DFT results

When the (116) surface of Ga2AlP3 (space group I-4m2) is calculated with r2SCAN, the specific surface energy is 0.96 J/m².

We ran r2SCAN+rVV10 on the (110) surface of zinc-blende GaBi (space group F-43m) and found that its specific surface energy is 0.53 J/m².

We ran r2SCAN on the (520) surface plane of Zr$_{3}$Al$_{2}$O (space group P4$_{1}$32, cubic) and found that its specific surface energy is 1.93 J/m².

When the (130) surface plane of Ca$_{4}$RhIn (space group C2/c, monoclinic) is calculated with r2SCAN, the specific surface energy is 0.69 J/m².